Task: estimate the PBEsol+SOC result for Ni<sub>2</sub>NpGe<sub>2</sub> in I4/mmm (remark: not the ground state).
Answer: DOS within ~0.2 eV of E<sub>F</sub> 1.708 states/eV per atom, largest atomic spin magnetic moment 3.071 Bohr magnetons and highest atom-resolved orbital moment m<sub>L</sub> in absolute value 3.370 Bohr magnetons